Simulation summary

bare W(110), Cl atom (bonded to 3 W of the surface) of the adsorbed product of the step HfCl4 → HfCl3* + Cl*, coverage 0.88 per nm² / r²SCAN+rVV10 (remark: the product may have lower forms) / d_min(Cl_ads–W_surf) 2.50 Å / Cl-W bond length to surface (max) 2.57 Å / vertical distance above the highest heavy atom of the adsorbate-free surface 1.9 Å